* 1T-RhTe2 (P-3m1): r2SCAN+rVV10 mismatch between the occupied Rh d states and those of Cu 0.54 eV